Calculated properties

compound & case & method & remark & result \\
\hline
amorphous indium zinc oxide with an atomic In:Zn ratio of 1:2 & O atom (bonded to 3 In and 1 Zn; 2.80 Å from the defect) at an O vacancy holding one H (charge +1; as H on metal; the missing O was bonded to 4 In; nearest metals In at 1.9 Å, In at 2.2 Å, In at 2.5 Å, Zn at 2.9 Å and In at 2.9 Å) & r²SCAN & not checked against measurements; a learned potential made the glass; without the cell's charged background, about 0.2 eV higher per unit of positive charge; with the core hole its sign may differ & O 1s binding energy shift without final-state effects, relative to the O average in the defect-free film 0.03 eV; ΔE$_B$(O 1s, initial state) with respect to the same site in the defect-free cell 0.18 eV \\
zincblende GeSi & point defect La$_{\mathrm{Ge}}$, ordered model, q = -1, La relaxed off-site, interstitial–vacancy-like geometry, without phonon–carrier scattering & r²SCAN + T-matrix and Boltzmann transport & this method missed its lab check on dopants that give free carriers; the real, disordered material conducts heat much less well; rough, as an atom is too loosely held to be harmonic & lattice thermal conductivity at 300 K for a defect concentration of 1 × 10¹⁷ cm⁻³ 125 W/(m K); lattice component of the thermal conductivity at 300 K with 1 × 10¹⁸ defects per cm³ 107 W/(m K); phononic thermal conductivity at 300 K with 1 × 10¹⁹ defects per cubic centimetre 61.0 W/(m K); phonon thermal conductivity at 300 K and a defect density of 1 × 10²⁰ cm⁻³ 21.2 W/(m K) \\
Li–Sr pair (neutral atoms, isolated) & state: lowest found, energy reference: free atoms & scalar-relativistic ωB97M-V & not checked against measurements & interaction energy at a separation of 1.4 Å 9.527 eV; interaction energy at a separation of 1.5 Å 7.184 eV; interaction energy at a separation of 1.6 Å 5.579 eV; interaction energy at a separation of 1.8 Å 3.643 eV; interaction energy at a separation of 2 Å 2.535 eV; interaction energy at a separation of 2.2 Å 1.792 eV \\
the gas-phase dissociative ionization e⁻ + BCl2Br → BCl2 + Br⁺ + 2 e⁻ & - & PBE0-D3(BJ)//ωB97X-D3(BJ) & not checked against measurements & thermodynamic threshold (T = 0 K) 15.98 eV \\
amorphous InGaZnO_x (In/Ga/Zn molar ratio 3/1/2) & O atom (bonded to 3 In and 1 Zn; to 3 In without the defect; 2.83 Å from the defect) at interstitial H (charge -1; as H on metal; nearest metals Zn at 1.8 Å, In at 1.8 Å, Ga at 2.3 Å, Zn at 2.6 Å and In at 3.5 Å) & r²SCAN & not checked against measurements; a learned potential made the glass; usually not the lowest form at this charge; without the cell's charged background, about 0.2 eV higher per unit of positive charge; with the core hole its sign may differ & O 1s binding energy shift without final-state effects, relative to the O average in the defect-free film -0.57 eV; ΔE$_B$(O 1s, initial state) with respect to the same site in the defect-free cell 0.11 eV \\
amorphous InGaZnO4 & O atom (bonded to 3 Ga and 1 Zn; 3.26 Å from the defect) at an O vacancy (charge 0; the missing O was bonded to 2 In, 1 Ga and 1 Zn; nearest metals In at 2.0 Å, In at 2.1 Å, Ga at 2.4 Å, Zn at 2.4 Å and In at 3.2 Å) & r²SCAN & not checked against measurements; a learned potential made the glass; with the core hole its sign may differ & O 1s binding energy shift without final-state effects, relative to the O average in the defect-free film 0.34 eV; ΔE$_B$(O 1s, initial state) with respect to the same site in the defect-free cell 0.10 eV \\
Pca2₁ Hf$_{0.5}$Zr$_{0.5}$O$_2$ with 3.12% Ca on cation sites, compensated by vacancies on 1.56% of O sites & one Zr$_{16}$Hf$_{15}$CaO$_{63}$ quasi-random supercell as a single-domain (001) film, equibiaxial strain of +3%, Voigt axes set with 1 on the long axis and 3 on the polarization vector counted from the fluorite structure & LDA & not checked against measurements & elastic stiffness C$_{11}$ 242 GPa; elastic stiffness C$_{22}$ 348 GPa; elastic stiffness C$_{33}$ 329 GPa; elastic stiffness C$_{23}$ 106 GPa; elastic stiffness C$_{13}$ 78 GPa; elastic stiffness C$_{12}$ 67 GPa \\
the aqueous cleavage of the Si-O bond of Si(OSi(OH)3)2F-OSi(OH)3 (a cluster model of SiO2) by HF with H3O⁺ & 3 further explicit waters, etchant at 1 mol/L, its parts already together, associative path & LC-ωPBE-D3(BJ)/SMD//B3LYP-D4 & this method missed its lab check; in ωB97M-V/SMD it lies below a neighboring minimum, so is no barrier from that side & Gibbs free energy of TS2 (Si–O bond cleavage with H transfer) relative to the separated reactants at 25 °C 53.9 kJ mol⁻¹ \\